According to GGA-PBEsol, Ta<sub>3</sub>NbSe<sub>10</sub> (space group Pm, #6) has an average first-shell bond length around the Se site of 2.532 Å.

At the r2SCAN+D3(BJ) level, Sb<sub>2</sub>Se<sub>3</sub> (space group C2/m, #12) shows an average first-shell bond length around the Se site of 2.862 Å.

According to GGA-PBEsol, La<sub>4</sub>O<sub>3</sub>Se<sub>3</sub> (space group P2/m, #10) has an average first-shell bond length around the Se site of 2.964 Å.

At the PBE+D3(BJ) level, BiSbSe<sub>3</sub> (space group Cm, #8) shows an average first-shell bond length around the Se site of 2.939 Å.

At the GGA-PBE level, LaScTa2Se8 (space group Cm) shows an average first-shell bond length around the Se site of 2.645 Å.

At the GGA-PBE level, HfSe<sub>2</sub> (space group P2<sub>1</sub>/c, #14) shows an average first-shell bond length around the Se site of 2.746 Å.

According to GGA-PBEsol, SnSiSe<sub>4</sub> (space group C2, #5) has an average first-shell bond length around the Se site of 2.345 Å.

According to GGA-PBE, Ga2AlInSe6 (space group Cm) has an average first-shell bond length around the Se site of 2.559 Å.

According to GGA-PBEsol, In<sub>2</sub>GaAlSe<sub>6</sub> (space group R3, #146) (remark: doubtful: the result may have an error that comes from the set-up or the analysis) has an average first-shell bond length around the Se site of 2.620 Å.

According to GGA-PBEsol, Hf<sub>2</sub>ZrNbSe<sub>8</sub> (space group P-4m2, #115) (remark: doubtful: the result may have an error that comes from the set-up or the analysis) has an average first-shell bond length around the Se site of 3.004 Å.

At the GGA-PBEsol level, AlGaSe<sub>3</sub> (space group C2/m, #12) shows an average first-shell bond length around the Se site of 2.524 Å.

At the rVV10 level, SnGeBi<sub>4</sub>Se<sub>8</sub> (space group C2/m, #12) shows an average first-shell bond length around the Se site of 3.006 Å.

According to GGA-PBEsol, TaNbSe5 (space group Cm) has an average first-shell bond length around the Se site of 2.547 Å.

According to GGA-PBEsol, Sb<sub>2</sub>Se<sub>5</sub> (space group P2<sub>1</sub>/c, #14) has an average first-shell bond length around the Se site of 2.650 Å.

At the r²SCAN level, HfSnSe<sub>4</sub> (space group Cm, #8) shows an average first-shell bond length around the Se site of 2.716 Å.

At the GGA-PBEsol level, SnGeSiSe6 (space group P2) (remark: doubtful: the result may have an error that comes from the set-up or the analysis) shows an average first-shell bond length around the Se site of 2.389 Å.